N on O's site in amorphous InGaZnO4 of low density (5.24 g/cm³) (at an O site originally bonded to Ga at 1.82 Å, Zn at 1.90 Å, In at 2.11 Å) was studied in DD-PBE0 (remark: a learned potential made the glass; not checked against measurements, and a related check on crystals missed; a single hole may be bound too weakly; one site in one model; includes a lasting rearrangement of the glass), where its (−/0) level's depth below the conduction band minimum equals 1.35 eV and its (−/0) level relative to the valence band maximum equals 2.56 eV.